{"compound": "HgMg2SeTe2", "space_group": "I-4m2", "method": "HSE06@PBE", "calculated minimum direct band gap [eV]": 1.440}